Computed values

When the reaction SnCl2(g) + H* → SnHCl2* (insertion in a surface bond) at a surface Si atom on H-covered Si(110) (1.25 nm² cell) is calculated with HSE06-D3(BJ)//r2SCAN+rVV10 with a ωB97M-V cluster correction (remark: not checked against measurements), the E(TS) − E(adsorbed reactants) is 1.78 eV, the TS energy relative to isolated reactants is 1.13 eV, the ΔE‡_rev is 1.65 eV and the overall activation energy (maximum energy increase from any state to any later state) is 1.78 eV. We ran ωB97M-V//r2SCAN+rVV10 with a CCSD(T) cluster correction on the reaction O-Ru(EtCp)* + H2O → O-Ru(OH)* + EtCpH (co-reactant's ligand exchange; following O-H* + Ru(EtCp)(dmpd) → O-Ru(EtCp)* + Hdmpd; the grafted Ru is bonded to one O and one OH of the surface; dmpd = 2,4-dimethylpentadienyl) on α-cristobalite SiO2(101) with single silanols (one OH per surface Si) at 4.9 per nm² (lateral cell area of 1.63 nm²) (remark: r2SCAN+rVV10 missed its lab check on barriers; a lower path may exist; a spin crossing wasn't calculated) and found that its surface reaction barrier from the adsorbed reactant, E_act is 1.48 eV, its ETS relative to separated reactants is 0.64 eV and its backward barrier from an intermediate is 0.46 eV.